At the r2SCAN level, Cu$_{2}$MgSiTeSe$_{3}$ (space group Cm) shows a 1/α at 30.4 nm (TDDFT) of 76.6 nm, a 1/α at 58.4 nm (TDDFT) of 25.1 nm, a R(30.4 nm) from TDDFT of 0.12 % and a R(58.4 nm) from TDDFT of 4.5 %. At the r2SCAN level, TmRuPO (space group P4/nmm) shows a 1/α at 30.4 nm (TDDFT) of 9.8 nm, a 1/α at 58.4 nm (TDDFT) of 10.7 nm, a R(30.4 nm) from TDDFT of 3.4 % and a R(58.4 nm) from TDDFT of 9.76 %. According to r2SCAN, tetragonal DyIr2Si2 (space group P4/nmm) has a 1/α at 30.4 nm (TDDFT) of 14.3 nm, a 1/α at 58.4 nm (TDDFT) of 11.6 nm, a R(30.4 nm) from TDDFT of 2.12 % and a R(58.4 nm) from TDDFT of 14.5 %. According to r2SCAN, Sr3Ir2O7 (space group P2/c) has a 1/α at 30.4 nm (TDDFT) of 12.9 nm, a 1/α at 58.4 nm (TDDFT) of 8.6 nm, a R(30.4 nm) from TDDFT of 2.77 % and a R(58.4 nm) from TDDFT of 6.6 %. At the r2SCAN level, AgAl$_{3}$As$_{2}$Te$_{2}$ (space group P$\bar{4}$m2) shows a 1/α at 30.4 nm (TDDFT) of 62.1 nm, a 1/α at 58.4 nm (TDDFT) of 39.3 nm, a R(30.4 nm) from TDDFT of 0.07 % and a R(58.4 nm) from TDDFT of 2.62 %. At the r2SCAN level, hercynite (FeAl$_{2}$O$_{4}$) shows a 1/α at 30.4 nm (TDDFT) of 19.0 nm, a 1/α at 58.4 nm (TDDFT) of 5.6 nm, a R(30.4 nm) from TDDFT of 1.29 % and a R(58.4 nm) from TDDFT of 19.9 %. At the r2SCAN level, Cu$_{2}$HgSiTe$_{3}$S (space group Cm) shows a 1/α at 30.4 nm (TDDFT) of 32.7 nm, a 1/α at 58.4 nm (TDDFT) of 24.3 nm, a R(30.4 nm) from TDDFT of 0.18 % and a R(58.4 nm) from TDDFT of 3.5 %. At the r2SCAN level, Sr$_{3}$SiO$_{5}$ (space group P4/ncc) shows a 1/α at 30.4 nm (TDDFT) of 20.0 nm, a 1/α at 58.4 nm (TDDFT) of 8.8 nm, a R(30.4 nm) from TDDFT of 1.88 % and a R(58.4 nm) from TDDFT of 6.1 %. At the r2SCAN level, EuYSi$_{4}$N$_{7}$ (space group P6$_{3}$mc) shows a 1/α at 30.4 nm (TDDFT) of 20.6 nm, a 1/α at 58.4 nm (TDDFT) of 8.4 nm, a R(30.4 nm) from TDDFT of 1.65 % and a R(58.4 nm) from TDDFT of 13.3 %. At the r2SCAN level, Ca$_{2}$PbGe$_{2}$ (space group P4/mbm) shows a 1/α at 30.4 nm (TDDFT) of 20.2 nm, a 1/α at 58.4 nm (TDDFT) of 74.4 nm, a R(30.4 nm) from TDDFT of 0.68 % and a R(58.4 nm) from TDDFT of 0.30 %. At the r2SCAN level, B2 CoBe shows a 1/α at 30.4 nm (TDDFT) of 24.8 nm, a 1/α at 58.4 nm (TDDFT) of 6.8 nm, a R(30.4 nm) from TDDFT of 0.84 % and a R(58.4 nm) from TDDFT of 17.7 %. According to r2SCAN, ErMn$_{2}$Si$_{2}$ (space group I4/mmm) has a 1/α at 30.4 nm (TDDFT) of 17.3 nm, a 1/α at 58.4 nm (TDDFT) of 25.9 nm, a R(30.4 nm) from TDDFT of 1.03 % and a R(58.4 nm) from TDDFT of 7.7 %. At the r2SCAN level, Cu6FeSnS8 (space group F-43m) shows a 1/α at 30.4 nm (TDDFT) of 47.9 nm, a 1/α at 58.4 nm (TDDFT) of 13.1 nm, a R(30.4 nm) from TDDFT of 0.26 % and a R(58.4 nm) from TDDFT of 9.5 %. According to r2SCAN, Mg$_{2}$RhSi (space group P6$_{3}$/mmc) has a 1/α at 30.4 nm (TDDFT) of 31.7 nm, a 1/α at 58.4 nm (TDDFT) of 25.5 nm, a R(30.4 nm) from TDDFT of 0.29 %, a R(58.4 nm) from TDDFT of 4.2 % and a ratio of the absorption depth at 30.4 nm to that at 58.4 nm of 1.24. According to r2SCAN, Ba$_{3}$IrO$_{7}$ (space group P4/mbm) has a 1/α at 30.4 nm (TDDFT) of 23.6 nm, a 1/α at 58.4 nm (TDDFT) of 5.3 nm, a R(30.4 nm) from TDDFT of 1.28 % and a R(58.4 nm) from TDDFT of 14.2 %. At the r2SCAN level, CoRuS$_{4}$ (space group P2$_{1}$/c) shows a 1/α at 30.4 nm (TDDFT) of 41.2 nm, a 1/α at 58.4 nm (TDDFT) of 7.1 nm, a R(30.4 nm) from TDDFT of 0.63 % and a R(58.4 nm) from TDDFT of 31.8 %. At the r2SCAN level, Ta$_{3}$Si$_{4}$ (space group I4/mmm) shows a 1/α at 30.4 nm (TDDFT) of 14.3 nm, a 1/α at 58.4 nm (TDDFT) of 23.7 nm, a R(30.4 nm) from TDDFT of 0.73 % and a R(58.4 nm) from TDDFT of 30.1 %. According to r2SCAN, Sr$_{3}$Al$_{2}$P$_{4}$ (space group C2/c) has a 1/α at 30.4 nm (TDDFT) of 53.4 nm, a 1/α at 58.4 nm (TDDFT) of 21.3 nm, a R(30.4 nm) from TDDFT of 0.54 % and a R(58.4 nm) from TDDFT of 1.9 %. At the r2SCAN level, huanzalaite (MgWO$_{4}$) shows a 1/α at 30.4 nm (TDDFT) of 18.1 nm, a 1/α at 58.4 nm (TDDFT) of 7.7 nm, a R(30.4 nm) from TDDFT of 0.70 % and a R(58.4 nm) from TDDFT of 10.32 %.